Simulation summary

1. [Cu(C3H10N2)(H2O)]⁺(aq), trigonal planar, singlet, ligand bound by 2 amine N; ligand, in any protonation state: 1,3-diaminopropane: ωB97M-V/SMD//B3LYP-D4 with 12 explicit outer waters total intrinsic atomic orbital charge on the outer waters 0.14 e
2. Si2N2O glass, reaction Si-O + HBr → Si-Br + H-O of one molecule with one Si-O bond, reaction at the bond whose TS lies lowest of those examined: r2SCAN+rVV10 (remark: barely checked against measurements; a learned potential made the glass; probably about 0.2 eV too low, to judge by coupled cluster on molecules; the attacked bond doesn't fully break) activation barrier (from the molecule's lowest state beside the bond) 0.23 eV
3. the reaction CH3CH(CH3)C(CH3)CH3* → CH3C(CH3)C(CH3)CH3* + H* on Al-terminated RuAl(100): RPBE//rev-vdW-DF2 (remark: not checked against measurements) reaction energy (each species adsorbed separately) 0.57 eV
4. tetragonal IrO2 (space group P4_2/mnm, No. 136), substitutional aluminum impurity at the iridium site (Al_{Ir}), rich limits from the elemental reference phases or the onset of spontaneous vacancy formation, neglecting secondary compound phases: optB86b-vdW on r2SCAN geometries (remark: not checked against measurements) solution energy (Ir-rich, Al from bulk Al) -5.67 eV, solution energy (O-rich, Al from bulk Al) -8.50 eV
5. gaseous Fe(CO)3(NMe3)⁺, quartet, cation of: tricarbonyl(trimethylamine)iron: ωB97X-D3(BJ) (remark: a ground state's spin is unsure) zero-point energy 3.984 eV
6. near-interface Si dangling bond with three O back-bonds at SiO2/Si-strained Si0.5Ge0.5(001), 3.6 Å into the amorphous SiO2 from interface 2, total charge 0, reaction: Si• + H2O → Si-OH + H: r2SCAN+rVV10 + transition-state theory with a kT/h prefactor (remark: one path at one site in one model; an end point may not be fully relaxed; not checked against measurements) log10 of the zero-point-corrected reverse rate per second (at 125 °C) 3.3, log10 of the zero-point-corrected reverse rate per second (at 400 °C) 7.4
7. β-Si3N4 (space group P63/m), Au on Si's site, charge 0, spin 1/2, about C1 symmetry, nucleus: Au with 4 N at 1.95 to 2.14 Å, part of the defect, 2.14 Å from the atom with the most spin: PBEsol on HSE06 geometries (remark: the ground state is unsure) net spin on the atom (in its Voronoi cell) 0.263 electrons
8. amorphous In-Ga-Zn oxide (In:Ga:Zn = 3:2:1), Zn atom (bonded to 4 O; 3.41 Å from the defect) at interstitial H (charge -1; as H on metal; nearest metals In at 1.7 Å, Zn at 2.8 Å, In at 3.1 Å, Ga at 3.2 Å and Ga at 3.2 Å): r²SCAN (remark: such values missed their lab check; a learned potential made the glass; usually not the lowest form at this charge) quadrupole coupling C_Q of ⁶⁷Zn 22.4 MHz, field-gradient asymmetry η 0.55
9. adsorbed CH3 on CoSi(100) (mixed Co/Si termination, O precoverage 7.7 nm⁻²), cell cross-section 1.17 nm^2: optB88-vdW//rev-vdW-DF2 (remark: the same calculation in rev-vdW-DF2 missed its lab check on clean surfaces; the surface itself rearranges; the layer rearranges into a lower form than its reference; the layer has a lower arrangement that the search missed) adsorption energy (negative if bound) -2.57 eV, change in adsorption energy from the clean surface (positive if weaker) -0.33 eV
10. bare Cu(111) surface, H2O adsorbed on a full inhibitor layer of pyrrole (bound by pyrrole → C4H4N* + ½ H2; 4.0 per nm²), simulation cell cross-section 1.48 nm²: RPBE//r2SCAN+rVV10 (remark: r2SCAN+rVV10 missed its lab check on layers' densities and losses; includes a rearrangement of the surface) molecular adsorption energy (negative if bound) 0.26 eV
11. single Mo adatom on the Ir(110) surface: transition-state theory on r2SCAN+rVV10 with PBEsol's prefactor (remark: this method missed its lab check on barriers; the program warned about an electronic state; the slab's magnetism may be an artefact) rate per path of hopping in the easiest direction (25 °C) 0.052 s⁻¹, rate per path of hopping in the easiest direction (100 °C) 27 s⁻¹, rate per path of hopping in the easiest direction (250 °C) 33000 s⁻¹, rate per path of hopping in the easiest direction (400 °C) 1.7e+06 s⁻¹
12. Hf0.5Zr0.5O2:Yb (18.8 cat%) in the monoclinic P21/c phase with compensating V_O on 4.69% of sites, σ = 0, single SQS configuration, Hf13Zr13Yb6O61: r2SCAN+rVV10 (remark: the monoclinic phase is strongly distorted) density 8.108 g/cm³, effective polar phonon frequency 331 cm-1
13. bare Ru(0001), band of the Ru-O stretch of O bonded to Mo and Ru (one mode per cell) at the reacting site after the step MoO2Cl2 → MoOCl2* + O*, 1.0 nm² cell: rev-vdW-DF2 (remark: not checked against measurements; the product may have lower forms) infrared intensity (per cell, field normal to the surface) 0.1 km/mol
14. cubic Al3Sc (space group Pm-3m, No. 221), unsupported 1.89-nm-thick nanosheet with (111) faces, made, slab of 8 atomic layers, ordered O adlayer (3.5 atoms/nm²) on the top surface: PBEsol on rescaled r2SCAN geometries (remark: not checked against measurements) adsorption energy per O atom (against ½ O2, negative if bound, without zero-point energy) -4.67 eV
15. freestanding HfO2 membrane with (110) faces and 8 cation layers, derived from the polar oIII polymorph (Pca2_1), substitutions of 2 N for 3 O on both sides, 1 per 36 Å² cell on each, polar c-axis: r2SCAN+rVV10 (remark: the same calculation in HSE06 missed its lab check; the k-mesh can miss a band edge) ionisation energy (from the bulk band edge, mean of both faces) 6.11 eV
16. L12 ZrRh3 (space group Pm-3m, No. 221): RPBE + Boltzmann transport with electron-phonon scattering (remark: the same calculation in r2SCAN missed its lab check on Hall coefficients for a constant mean free path) ordinary weak-field Hall coefficient at 295 K (negative if electron-like) 2.50 ×10⁻¹⁰ m³/C, phonon-limited Hall mobility at 295 K 18 cm²/(V s)
17. gas-phase DI channel e⁻ + RhBr(CO)3 → 2e⁻ + Rh(CO)3⁺ + Br: CCSD(T)//ωB97X-D3(BJ) (remark: not checked against measurements) thermochemical threshold energy at 0 K 10.67 eV
18. a-InGaZnO4 at a low density of 5.24 g/cm³, Ga atom (bonded to 4 O; 3.98 Å from the defect) at interstitial H (charge -1; as a hydroxyl; nearest metals Zn at 2.4 Å, Zn at 2.5 Å, Zn at 2.6 Å, In at 3.1 Å and Ga at 3.3 Å): LAK on r2SCAN geometries (remark: such values missed their lab check; a learned potential made the glass; metals trap two of the electrons, and in HSE06 such forms are almost never as stable as charge +1; includes a lasting rearrangement of the glass) quadrupole coupling C_Q of ⁷¹Ga 22.8 MHz
19. gaseous OsCl4, name: osmium tetrachloride: ωB97M-V//ωB97X-D3(BJ) (remark: a ground state's spin is unsure) electronic energy of the singlet relative to the quintet 0.03 eV, electronic energy of the triplet relative to the quintet 0.26 eV
20. a-InZnO (In:Zn = 1:2), In atom (neighbours O at 2.14, 2.16, 2.17, 2.18, 2.24 and 2.31 Å; nearest metal Zn at 3.04 Å; 4.23 Å from the defect) at interstitial H (charge 0; as H on metal; nearest metals Zn at 1.7 Å, In at 2.1 Å, In at 2.5 Å, Zn at 2.9 Å and Zn at 3.0 Å): LAK on r2SCAN geometries (remark: a learned potential made the glass; the structure isn't a minimum in HSE06; the isotropic part lacks core polarization; this form is never the stable one in HSE06) isotropic ¹¹⁵In hyperfine coupling -52.0 MHz, principal ¹¹⁵In hyperfine value (smallest in size) -49.5 MHz, principal ¹¹⁵In hyperfine value (middle in size) -53.1 MHz, principal ¹¹⁵In hyperfine value (largest in size) -53.3 MHz
21. hexagonal BN, nitrogen vacancy defect (Vac_{N}), at the measured lattice, charge +1, atom: B with 2 N at 1.41 to 1.42 Å, 1.5 Å from the defect: PBEsol ΔSCF on r2SCAN geometries (remark: such values missed their lab check, which had only other elements) core-level B 1s binding-energy shift (relative to the perfect crystal) 1.55 eV
22. amorphous 1:3:6 indium-gallium-zinc oxide, O atom (bonded to 1 In and 3 Zn at 1.93 to 2.12 Å), defect-free quenched configuration #3: LAK on r2SCAN geometries (remark: such values missed their lab check; a learned potential made the glass) quadrupole coupling C_Q of ¹⁷O 1.68 MHz
23. 4H-SiC(0001) slab with one OH adsorbed on each top-layer Si atom, etch step (*C)3Si(OH) + HBr(g) → (*C)3SiBr + H2O(g) (HBr replacing OH), supercell cross-section 0.98 nm²: rev-vdW-DF2//r2SCAN+rVV10 (remark: r2SCAN+rVV10 missed its lab check on barriers; a higher saddle may lie on the way; on the hexagonally stacked one of this polytype's two terraces; the saddle covers only a later part of the step; the saddle may be that of another motion) activation barrier (from the adsorbed state) 2.41 eV, transition-state energy (relative to the separated reactants) 2.12 eV, overall barrier (largest rise from any state to a later one, desorption included) 2.41 eV
24. monolayer MoS2 with 2.9 × 10¹⁴ cm⁻² of adsorbed oxygen, removal of one surface atom as SO2(g), 1.40 nm^2 surface supercell: RPBE//r2SCAN+rVV10 (remark: not checked against measurements; an upper bound; this coverage is unstable against its neighbours, or a lower structure was missed) removal energy (at the easiest site found, with any ligands taken from the surface) -0.02 eV
25. scission of surface-bound Ti(NH3)Cl3 into surface-bound TiCl3 and NH3 on the N/Ti termination of TiN(100): harmonic transition-state theory on RPBE//rev-vdW-DF2 log10 of the forward rate constant in s⁻¹ (200 °C) 9.0, log10 of the forward rate constant in s⁻¹ (300 °C) 9.9, log10 of the forward rate constant in s⁻¹ (400 °C) 10.6
26. hexagonal TaN (space group P-6m2, No. 187), unsupported 0.43-nm-thick nanosheet with (0001) faces, made, 3-layer slab, Ta-terminated on both sides: PBEsol + non-self-consistent spin-orbit coupling on rescaled r2SCAN geometries (remark: functionals differ widely on its moments) density of states at the Fermi level 1.19 states/(eV atom)
27. gas-phase reaction SiH2(NEt2)2 → SiH(NEt2)2 + H: a collision-limit estimate on CCSD(T)//PBE0-D3(BJ) (remark: not checked against measurements) log10 of an upper bound on the high-pressure rate constant in s⁻¹ (200 °C) -26.1, log10 of an upper bound on the high-pressure rate constant in s⁻¹ (300 °C) -18.6, log10 of an upper bound on the high-pressure rate constant in s⁻¹ (400 °C) -13.3
28. Pca2₁ ZrO2 with 6.25% Ti on the cation sites, biaxially strained (-1%) (001) film, single Zr30Ti2O64 SQS, coherent polarization reversal by exchange of the polar and nonpolar spacer layers: HSE06 on r2SCAN+rVV10 geometries computed band gap (at the transition state) 4.83 eV
29. amorphous 1:3:2 indium-gallium-zinc oxide, O atom (neighbours Ga at 1.84 Å (which has 4 O), Ga at 2.05 Å (6 O), In at 2.16 Å (5 O); 3.23 Å from the defect) at an O vacancy (charge +1; the missing O was bonded to 1 In and 2 Zn; nearest metals In at 2.0 Å, Zn at 2.0 Å, Zn at 2.5 Å, In at 3.4 Å and In at 3.4 Å): HSE06 on r2SCAN geometries (remark: not checked against measurements; a learned potential made the glass; this form is never the stable one in HSE06) isotropic ¹⁷O hyperfine coupling -33.4 MHz, principal ¹⁷O hyperfine value (smallest in size) -23.8 MHz, principal ¹⁷O hyperfine value (middle in size) -24.0 MHz, principal ¹⁷O hyperfine value (largest in size) -52.5 MHz
30. aqueous-phase Si-H cleavage reaction between HF and the Si(GeH3)F2-H cluster representing SiGe, associative pathway, 3 additional explicit waters, etchant concentration 1 mol/L: ωB97M-V/SMD//B3LYP-D4 (remark: this method missed its lab check) Gibbs energy of the reactant complex relative to the separated reactants (25 °C) 27.3 kJ/mol, Gibbs energy of the intermediate relative to the separated reactants (adduct, 25 °C) 13.7 kJ/mol, Gibbs energy of the second transition state relative to the separated reactants (Si-H breaks and H transfer, 25 °C) 56.1 kJ/mol, Gibbs energy of the product complex relative to the separated reactants (25 °C) -72.6 kJ/mol
31. process e⁻ + SnCl3(NCO) → SnCl3⁻ + NCO (DEA, gas phase): ωB97M-V//ωB97X-D3(BJ) (remark: not checked against measurements) thermochemical threshold energy at 0 K -0.62 eV
32. selenium-doped R3m InGaZnO4 with a dopant concentration of 1.4×10²¹ cm⁻³ (2.78% of the oxygen sites), crystal with Ga and Zn in separate layers, periodic array of neutral dopants, site beside 1 Ga and 3 Zn, at the undoped r2SCAN lattice, site symmetry m, no spin-orbit coupling: TASK on r2SCAN geometries (remark: not checked against measurements; another form is close in energy, and other methods may prefer it) band velocity relative to the undoped band's (corrected for the array's band folding, conduction band, at the level that one electron per dopant would reach) 1.01, spectral weight kept by the unfolded band (conduction band, at the level that one electron per dopant would reach) 96 %, share of the band on Se (conduction band, at the level that one electron per dopant would reach) 1.5 %, share of the band on the replaced atom before doping (conduction band, at the level that one electron per dopant would reach) 1.1 %